First-principles data

| compound | symmetry | functional | result |
|---|---|---|---|
| V5Mo2Ir | I4/mmm | r2SCAN | states at Fermi level with spin-orbit coupling 0.47 per eV per atom |
| trigonal KAgSeCl₆ | P312 | r2SCAN+rVV10 | electron effective mass 2.60 electron masses |
| trigonal LaNiPuO₆ | P3̄1c | r2SCAN+U | electrons per atom (filled shells, Pu 6d) 1.6; band centre from the valence band top (filled shells, Pu 6d) -3.87 eV; electrons per atom (filled shells, Pu 5f) 4.7; band centre from the valence band top (filled shells, Pu 5f) -2.18 eV; electrons per atom (filled shells, O 2p) 4.6; band centre from the valence band top (filled shells, O 2p) -2.47 eV |
| rhombohedral NaZn₄As₃ | R3̄m | r2SCAN | shear modulus 29.8 GPa; Young's modulus 74.4 GPa; Poisson ratio 0.25; density 5.23 g/cm³; hydrostatic bulk modulus 46.2 GPa; universal anisotropy index 0.92 |
| tetragonal IrPtGa₂ | P4/mmm | r2SCAN | unscreened plasma energy of free electrons 6.54 eV; least unscreened plasma energy over polarisations 5.57 eV; lowest plasmon 18.74 eV; plasmonic quality −ε1/ε2 at 633 nm 0.18; sunlight absorbed by an opaque piece 40 %; daylight through a 10 nm film 32 % |
| BaMgAg2Au | Imm2 | r2SCAN | unscreened plasma energy of free electrons 4.60 eV; least unscreened plasma energy over polarisations 4.41 eV; lowest plasmon 7.73 eV; plasmonic quality −ε1/ε2 at 633 nm 1.0; sunlight absorbed by an opaque piece 29 %; daylight through a 10 nm film 40 % |
| orthorhombic V₂Mn₃Ga₃ | Immm | r2SCAN | mean interband ε2 from 800 to 2500 nm 29 |
| tetragonal Ta₅Ni₄As₄ | I4/m | r2SCAN | field gradient Vzz (Ni) -2.56 ×10²¹ V/m²; field gradient's asymmetry (Ni) 0.47; quadrupole coupling size (Ni) 10.0 MHz; highest NQR line (Ni) 5.19 MHz; field gradient Vzz (As) 3.40 ×10²¹ V/m²; field gradient's asymmetry (As) 0.61 |